Q: What does LAK give for triclinic CoNiAl$_{12}$ (P$\bar{1}$, triclinic) (uniaxial [001] strain of +2.4%, laterally clamped)?
A: The average DOS within approximately ±0.4 eV of the Fermi level is 0.374 states/eV per atom.

Task: estimate the DFT-r2SCAN result for Ru7Si2O12 (C2/c) (on the lattice of Fe7Si2O12).
Answer: average DOS within approximately ±0.4 eV of the Fermi level 0.480 states/eV per atom, near-E$_F$ spin polarization 3.92 % and max. atomic spin moment m$_s$ 1.808 Bohr magnetons

Q: What does DFT-PBEsol give for ZrRuFeSn (P4/nmm)?
A: The average DOS within approximately ±0.4 eV of the Fermi level is 0.363 states/eV per atom and the ΔE relative to the F$\bar{4}$3m configuration is -10.54 meV per atom.

Task: estimate the vdW-DF2 result for monoclinic Sc$_2$In$_4$Te$_3$S$_5$ (Pm, monoclinic) (+0.75% shear, axes [100] and [010]).
Answer: average DOS within approximately ±0.4 eV of the Fermi level 0.326 states/eV per atom

Task: estimate the AM05 result for VNbTaO6 (P42nm) (spins alternating (001) planes).
Answer: average DOS within approximately ±0.4 eV of the Fermi level 0.398 states/eV per atom and max. atomic spin moment m$_s$ 2.158 Bohr magnetons

Q: What does HLE17 give for tetragonal NpNi$_2$Si$_2$ (I4/mmm, tetragonal)?
A: The average DOS within approximately ±0.4 eV of the Fermi level is 1.057 states/eV per atom and the max. atomic spin moment m$_s$ is 4.214 Bohr magnetons.

Q: What does DFT-PBEsol give for tetragonal ScAg$_2$O$_4$ (I4$_1$/a, tetragonal) (-1.5% axial strain in the [001] direction) (remark: doubtful: the average over energy may be far from the value at the Fermi level itself, and can even change the other way)?
A: The average DOS within approximately ±0.4 eV of the Fermi level is 0.499 states/eV per atom.

Q: What does SOGGA give for tetragonal MnFe$_4$Pt$_{15}$ (P4/mmm, tetragonal)?
A: The average DOS within approximately ±0.4 eV of the Fermi level is 1.036 states/eV per atom, the near-E$_F$ spin polarization is -30.55 % and the max. atomic spin moment m$_s$ is 3.784 Bohr magnetons.

Task: estimate the DFT-HSE06 result for CePd₂Al₃In₅ (No. 8) (-1.5% biaxial strain parallel to (100)).
Answer: average DOS within approximately ±0.4 eV of the Fermi level 0.215 states/eV per atom, near-E$_F$ spin polarization -0.28 % and max. atomic spin moment m$_s$ 1.004 Bohr magnetons

Task: estimate the DFT-PBEsol result for tetragonal Ca$_4$V$_3$O$_{10}$ (I4/mmm, tetragonal).
Answer: average DOS within approximately ±0.4 eV of the Fermi level 0.312 states/eV per atom, near-E$_F$ spin polarization 17.83 % and max. atomic spin moment m$_s$ 0.348 Bohr magnetons

Q: What does rev-vdW-DF2 give for rhombohedral Bi$_{10}$Te$_3$ (R$\bar{3}$m, rhombohedral)?
A: The average DOS within approximately ±0.4 eV of the Fermi level is 0.199 states/eV per atom.

Q: What does DFT-PBEsol give for rhombohedral In$_5$AgSeS$_7$ (R3m, rhombohedral)?
A: The average DOS within approximately ±0.4 eV of the Fermi level is 0.230 states/eV per atom.

Task: estimate the DFT-PBEsol result for Ba3La6CoIr2 (P-31m).
Answer: average DOS within approximately ±0.4 eV of the Fermi level 1.024 states/eV per atom, G$_H$ 10.75 GPa, E$_{VRH}$ 27.91 GPa, C11 50.58 GPa, C12 20.44 GPa and C13 12.28 GPa

Q: What does DFT-r2SCAN give for triclinic La$_2$Fe$_2$SiGe$_3$ (P$\bar{1}$, triclinic)?
A: The average DOS within approximately ±0.4 eV of the Fermi level is 0.548 states/eV per atom and the ΔE relative to the Pm configuration is 68.02 meV per atom.

Q: What does OFR2 give for PbHgTe2 (C2/m)?
A: The average DOS within approximately ±0.4 eV of the Fermi level is 0.345 states/eV per atom.

Task: estimate the DFT-r2SCAN result for Fe3Si4 (C2/m) (no spin).
Answer: average DOS within approximately ±0.4 eV of the Fermi level 0.803 states/eV per atom